Computed values

0°-aligned SnSe2-on-ZrSe2 heterobilayer in the AbC AbC registry, stacking sequence read from the bottom up, capital letters denote anions, lattice-matched by strain by optB86b-vdW (remark: not checked against measurements; sensitive to the choice of valence shells) => vertical distance between the nearest atomic planes of adjacent layers 2.976 angstrom
the reaction Al(N(CH3)2)3Cl* → Al(N(CH3)2)2Cl* + N(CH3)2* on Al-terminated Al3Ta(110) by optB88-vdW//rev-vdW-DF2 (remark: the same calculation in rev-vdW-DF2 missed its lab check; the barrier may be too low, as DFT didn't follow the whole path) => activation energy from the adsorbed reactant 0.34 eV